Simulation summary

| compound | symmetry | system | method | remark | valence band maximum below the vacuum level [eV] | experimental value |
|---|---|---|---|---|---|---|
| SnSiGe2 | I-42d | (110) surface, 4.1 Å film, hydrogen-capped | HSE06@PBE | - | 5.30 | - |
| hexagonal CdS | - | (11-20)-oriented surface, t_film = 4.2 Å | PBE | - | 6.17 | CdS (P63mc): ionisation energy 7.21 eV |
| orthorhombic tridymite (O2Si) | #20 | (1 1 0)-oriented surface, t_film = 13.2 Å | PBE | - | 6.49 | O2Si (amorphous): ionisation energy 9.4 eV |
| Bi2Sb2Se3Te3 | C2/m | sheet, 1 layer | r2SCAN+D4 | - | 5.41 | - |
| HgZn2Se3 | Imm2 | (100) surface, 6.1 Å film | HSE06@PBE | - | 6.17 | - |
| ordered Sc0.75In0.25N | #12 | (0 1 0)-oriented surface, t_film = 6.4 Å | PBE | - | 4.17 | - |
| LiNbS3 | R3c | (11-20) surface, 6.3 Å film | HSE06@PBE | - | 6.66 | - |
| Si3Ge2Sn | Imm2 | (100) surface, 8.0 Å film, hydrogen-capped | PBE | - | 4.43 | - |
| As2Te3 | #12 | two-dimensional crystal, 3L | PBEsol+D3 | - | 4.78 | - |
| AsGa5N2P2 | #160 | (11-20)-oriented surface, t_film = 3.6 Å | LDA | - | 5.84 | - |
| ordered InSe0.5S0.5 | #160 | two-dimensional crystal, 2L | rVV10 | doubtful | 6.15 | - |
| CGe2Si | #156 | (11-20)-oriented surface, t_film = 8.7 Å | r2SCAN | - | 4.64 | - |
| InP | - | (110)-oriented film, thickness of about 12 Å, with substitution of the outermost P by As | PBE | - | 4.91 | - |
| orthorhombic BaH2 | - | (1 0 0)-oriented surface, t_film = 9.9 Å | WC | - | 4.71 | - |
| Ge4SiSn | #156 | (11-20)-oriented surface, 8.3 Å thick hydrogen-passivated film | r2SCAN+D3(BJ)-ATM | - | 4.60 | - |
| HfO4Si | #216 | (1 1 0)-oriented surface, t_film = 11.7 Å | PBE | - | 5.44 | - |
| CdHgSeTe | #160 | (11-20)-oriented surface, t_film = 6.7 Å | AM05 | - | 5.16 | - |
| AgCuS | #63 | (0 1 0)-oriented surface, t_film = 10.1 Å | r2SCAN | - | 4.95 | - |
| ScTaO4 | P-1 | (010) surface, 10.2 Å film | revTPSS | - | 3.51 | - |
| CGeSi2 | #156 | (11-20)-oriented surface, t_film = 3.4 Å | PBE | - | 4.75 | - |
| ordered GaSe0.25S0.75 | #8 | two-dimensional crystal, 1L | PBE+D3(BJ) | doubtful | 6.23 | - |
| InCl | - | (001) film, about 9 Å thick, with Au for the outermost In | HSE06 | - | 6.90 | - |
| ordered GeS0.5Te0.5 | #8 | (0 1 0)-oriented surface, t_film = 6.0 Å | PBEsol | - | 5.02 | - |
| ordered PbS0.5Se0.5 | #99 | (1 1 0)-oriented surface, t_film = 18.4 Å | PBEsol | - | 4.42 | - |